DFT results

When ordered Zn₀.₅Hg₀.₅S₀.₂₅Se₀.₅Te₀.₂₅ in Pmm2 is calculated with PBEsol, the Hill-averaged shear modulus GH is 19.87 GPa, the polycrystalline Young's modulus (Hill) is 53.31 GPa, the maximum zone-centre vibrational frequency of the computational cell is 251.4 cm-1, the enthalpy of mixing ΔH_mix from the Pmm2 end members Hg₄SSe₂Te and Zn₄SSe₂Te is 18.89 meV atom⁻¹, the ν_VRH is 0.341 and the vL (polycrystal) is 3.475 km/s.
When ordered Ga₀.₅Al₀.₅P₀.₂₅Sb₀.₂₅As₀.₅ in Fmm2 is calculated with PET-OMat-S (machine-learned potential), the Hill-averaged shear modulus GH is 37.85 GPa, the polycrystalline Young's modulus (Hill) is 94.22 GPa, the maximum zone-centre vibrational frequency of the computational cell is 394.8 cm-1, the enthalpy of mixing ΔH_mix from the Fmm2 end members Ga₂Al₂PAs₃ and Ga₂Al₂PSb₃ is 8.349 meV atom⁻¹, the ν_VRH is 0.245 and the empirical Vickers hardness estimate is 5.715 GPa.
When Ni₅SiP in P4/mmm is calculated with MACE-MPA-0 (machine-learned potential), the Hill-averaged shear modulus GH is 83.10 GPa, the polycrystalline Young's modulus (Hill) is 218.5 GPa, the C11 is 273.6 GPa, the C12 is 140.0 GPa, the C13 is 167.0 GPa and the C33 is 278.4 GPa.
When Zr₃Lu in P6̄m2 is calculated with PET-OMat-S (machine-learned potential), the Hill-averaged shear modulus GH is 41.48 GPa, the polycrystalline Young's modulus (Hill) is 105.1 GPa, the C11 is 132.3 GPa, the C12 is 48.64 GPa, the C13 is 41.71 GPa and the C33 is 147.2 GPa.
When HgZn₂Se₂Te in Cm is calculated with SOGGA, the Hill-averaged shear modulus GH is 18.63 GPa, the polycrystalline Young's modulus (Hill) is 50.16 GPa, the ν_VRH is 0.346, the vL (polycrystal) is 3.468 km/s, the transverse acoustic velocity vT in polycrystalline form is 1.681 km/s and the θD from elastic constants is 190.1 K.
We ran PBEsol on CsCl-type CsI (under an applied pressure of 0.5 GPa) and found that its Hill-averaged shear modulus GH is 9.23 GPa, its polycrystalline Young's modulus (Hill) is 23.08 GPa, its C11 is 27.89 GPa, its C12 is 9.19 GPa and its C44 is 9.14 GPa. In experiments on CsI (CsCl type, Pm-3m) at ambient pressure, the C11 is 24.62 GPa (single crystal, 286 K, adiabatic) and the C12 is 6.7 GPa (single crystal, 298 K). In experiments on CsI (Pm-3m) at ambient pressure, the shear modulus is 7.2 GPa and the C44 is 6.36 GPa (single crystal, 298 K). In experiments on CsI (cubic, Pm-3m) at ambient pressure, the Young's modulus is 18 GPa (polycrystal, 293 K).
When Al₇As₂Sb₅ in R3m is calculated with PET-OMAD-S (machine-learned potential), the Hill-averaged shear modulus GH is 29.46 GPa, the polycrystalline Young's modulus (Hill) is 74.88 GPa, the C11 is 98.07 GPa, the C12 is 33.84 GPa, the C13 is 30.03 GPa and the C33 is 106.2 GPa.
We ran PET-OMAD-S (machine-learned potential) on Mg₆Si₂N in Fm3̄m and found that its Hill-averaged shear modulus GH is 40.94 GPa, its polycrystalline Young's modulus (Hill) is 100.8 GPa, its C11 is 110.7 GPa, its C12 is 38.30 GPa, its C44 is 44.45 GPa and its ν_VRH is 0.231.
We ran PBEsol on HgAg₂GeTe₄ in I4̄2m and found that its Hill-averaged shear modulus GH is 13.81 GPa, its polycrystalline Young's modulus (Hill) is 37.74 GPa, its C11 is 59.16 GPa, its C12 is 40.77 GPa, its C13 is 42.08 GPa and its C33 is 56.27 GPa.
When TaLaBa₂O₆ in C2/m is calculated with PBEsol, the Hill-averaged shear modulus GH is 44.54 GPa, the polycrystalline Young's modulus (Hill) is 120.1 GPa, the ν_VRH is 0.348, the vL (polycrystal) is 5.142 km/s and the transverse acoustic velocity vT in polycrystalline form is 2.481 km/s.
We ran SevenNet-l3i5 (machine-learned potential) on Nb2V3Fe in R-3m and found that its Hill-averaged shear modulus GH is 31.44 GPa, its polycrystalline Young's modulus (Hill) is 89.15 GPa, its C11 is 254.2 GPa, its C12 is 164.8 GPa, its C13 is 148.1 GPa and its C33 is 210.4 GPa.
When ordered Sn₀.₂₅Si₀.₇₅O₂ in Immm is calculated with PET-OMat-S (machine-learned potential), the Hill-averaged shear modulus GH is 138.5 GPa, the polycrystalline Young's modulus (Hill) is 346.4 GPa, the ν_VRH is 0.250, the vL (polycrystal) is 9.126 km/s, the transverse acoustic velocity vT in polycrystalline form is 5.267 km/s and the θD from elastic constants is 831.7 K.
When ordered Rb₂PdAs₀.₅P₁.₅ in Pm is calculated with PBEsol, the Hill-averaged shear modulus GH is 11.98 GPa, the polycrystalline Young's modulus (Hill) is 30.56 GPa, the maximum zone-centre vibrational frequency of the computational cell is 479.5 cm-1, the enthalpy of mixing ΔH_mix from the Cmcm end members Rb₂PdP₂ and Rb₂PdAs₂ is 2.543 meV atom⁻¹, the ν_VRH is 0.275 and the vL (polycrystal) is 3.029 km/s.
We ran PET-OMat-S (machine-learned potential) on SrAu4Sb in F-43m and found that its Hill-averaged shear modulus GH is 18.48 GPa, its polycrystalline Young's modulus (Hill) is 51.53 GPa, its C11 is 100.3 GPa, its C12 is 71.51 GPa, its C44 is 21.86 GPa and its ν_VRH is 0.394.
When RhCsSe₂ in R3m is calculated with PET-OMAD-S (machine-learned potential), the Hill-averaged shear modulus GH is 26.80 GPa, the polycrystalline Young's modulus (Hill) is 69.72 GPa, the C11 is 102.3 GPa, the C12 is 44.19 GPa, the C13 is 36.21 GPa and the C33 is 89.52 GPa.
When Ga₂CdO₄ in P4̄2m is calculated with PBEsol, the Hill-averaged shear modulus GH is 29.72 GPa, the polycrystalline Young's modulus (Hill) is 80.80 GPa, the C11 is 112.8 GPa, the C12 is 97.99 GPa and the C13 is 72.36 GPa.
When Al₅GaAs₆ in Pmm2 is calculated with PBEsol, the Hill-averaged shear modulus GH is 40.05 GPa, the polycrystalline Young's modulus (Hill) is 101.3 GPa, the ν_VRH is 0.265, the empirical Vickers hardness estimate is 6.048 GPa and the vL (polycrystal) is 5.630 km/s.
We ran PET-MAD-S 1.6 (machine-learned potential) on Al4GaN5 in R-3m and found that its Hill-averaged shear modulus GH is 189.1 GPa, its polycrystalline Young's modulus (Hill) is 450.3 GPa, its C11 is 555.7 GPa, its C12 is 112.3 GPa, its C13 is 57.34 GPa and its C33 is 615.7 GPa.
When BiAlCdSe in R3m is calculated with PBEsol, the Hill-averaged shear modulus GH is 18.92 GPa, the polycrystalline Young's modulus (Hill) is 49.93 GPa, the C11 is 75.21 GPa, the C12 is 33.15 GPa, the C13 is 28.28 GPa and the C33 is 84.45 GPa.
We ran PET-MAD-S 1.6+D3(BJ) (machine-learned potential) on Rb2SnCl4Br2 in I4/mmm and found that its Hill-averaged shear modulus GH is 8.78 GPa, its polycrystalline Young's modulus (Hill) is 22.39 GPa, its C11 is 28.33 GPa, its C12 is 6.48 GPa, its C13 is 13.83 GPa and its C33 is 24.97 GPa.
We ran PBEsol on Li₈SF₆ in R3̄ and found that its Hill-averaged shear modulus GH is 22.21 GPa, its polycrystalline Young's modulus (Hill) is 57.47 GPa, its C11 is 91.86 GPa, its C12 is 40.70 GPa and its C13 is 24.43 GPa.
When AgCu₅Pt₂ in I4/mmm is calculated with PET-OMAD-S (machine-learned potential), the Hill-averaged shear modulus GH is 55.07 GPa, the polycrystalline Young's modulus (Hill) is 149.0 GPa, the maximum zone-centre vibrational frequency of the computational cell is 253.6 cm-1, the ν_VRH is 0.353, the vL (polycrystal) is 4.308 km/s and the transverse acoustic velocity vT in polycrystalline form is 2.055 km/s.
We ran PET-OMAD-S (machine-learned potential) on WB₂ in Pmmn and found that its Hill-averaged shear modulus GH is 186.2 GPa, its polycrystalline Young's modulus (Hill) is 460.4 GPa, its ν_VRH is 0.236, its vL (polycrystal) is 6.680 km/s, its transverse acoustic velocity vT in polycrystalline form is 3.926 km/s and its θD from elastic constants is 613.6 K.
When Hf₂N₂S in I4/mmm is calculated with PET-OMAD-S (machine-learned potential), the Hill-averaged shear modulus GH is 27.32 GPa, the polycrystalline Young's modulus (Hill) is 76.68 GPa, the C11 is 157.1 GPa, the C12 is 112.2 GPa, the C13 is 107.4 GPa and the C33 is 242.1 GPa.